DFT results

| Crystal | Symmetry | Functional | Result |
|---|---|---|---|
| AgZnPdF₆ | C2/c, #15 | DFT (r2SCAN) | second-order elastic constant C11 89.5 GPa; second-order elastic constant C12 56.8 GPa; second-order elastic constant C13 38.4 GPa; second-order elastic constant C22 109 GPa; second-order elastic constant C23 45.7 GPa; second-order elastic constant C33 45.7 GPa |
| Ti₂IrPdCu₂In₂ | P4̄m2, #115 | DFT (r2SCAN) | second-order elastic constant C11 241 GPa; second-order elastic constant C12 84.8 GPa; second-order elastic constant C13 152 GPa; second-order elastic constant C33 168 GPa; second-order elastic constant C44 70.0 GPa; second-order elastic constant C66 11.5 GPa |